Calculated properties

PET-MAD-S 1.6 (machine-learned potential) gives the (001) surface of HfCs2Cl4Br2 in #12 (12.2 Å film) a surface energy of 0.06 J/m2.
r2SCAN+rVV10 gives a neutral strontium monovacancy in MnCaSrO4 in #107 (28-atom cell) a net spin moment of the cell of 0.050 μB and a largest spin moment on one atom of 2.464 μB.
PBEsol gives the (100) surface of NdSeF in P4/nmm (6.0 Å film) a surface energy of 0.79 J/m2.
TM predicts that an antimony atom occupying a tellurium lattice site (10-fold site) in La2STe2 in #36 (1 in 12) (remark: doubtful: it includes the strain energy of another functional's geometry) has a substitution energy of 2.00 eV.
r2SCAN predicts that the (110) surface of MnCrVTi in #99 (4.1 Å film) has a mean distance to the nearest neighbour of 2.281 Å.
r2SCAN gives Ga5AlSb6 in Pmm2 a lattice constant a of 4.347 Å, a lattice constant b of 13.04 Å and a lattice constant c of 6.125 Å.
PET-MAD-S 1.6 (machine-learned potential) gives InAlBaPo4 in #23 a formation energy of -0.78 eV/atom.
TASK gives Bi2Ca2RbCs in #99 a computed band gap of 2.83 eV.